First-principles data

Crystal  Case  Theory  Remark  Result
bare NiAl(110)  ordered monolayer of the carboxylic acid C13H10O2 (R-COOH → RCOO* + ½ H2, R = biphenyl-4-yl), 3.46 molecules per nm², 2 per cell  r²SCAN+rVV10 on rev-vdW-DF2 geometries  not checked against measurements  average reaction energy per adsorbate (uncoated surface and gas as reference, negative = favourable) -2.11 eV; bare-substrate work function 4.86 eV
clean anatase TiO2(101) surface  ordered monolayer of the carboxylic acid C12H24O3 (R-COOH → RCOO* + H*, R = 11-hydroxyundecyl, H* on a surface anion), areal density 3.45 nm⁻², 2-molecule supercell  optB88-vdW on rev-vdW-DF2 geometries  not checked against measurements  average reaction energy per adsorbate (uncoated surface and gas as reference, negative = favourable) -2.66 eV
bare Al(111)  ordered monolayer of the carboxylic acid C7H6O2 (R-COOH → RCOO* + ½ H2, R = phenyl), 4.15 molecules per nm², 2 per cell  optB88-vdW on rev-vdW-DF2 geometries  not checked against measurements; a thicker slab binds a little more weakly  average reaction energy per adsorbate (uncoated surface and gas as reference, negative = favourable) -2.40 eV
clean GaN(10-10)  ordered monolayer of the carboxylic acid C12H24O3 (R-COOH → RCOO* + H*, R = 11-hydroxyundecyl, H* on a surface anion), areal density 2.43 nm⁻², 2-molecule supercell  BEEF-vdW on rev-vdW-DF2 geometries  not checked against measurements  average reaction energy per adsorbate (uncoated surface and gas as reference, negative = favourable) -3.84 eV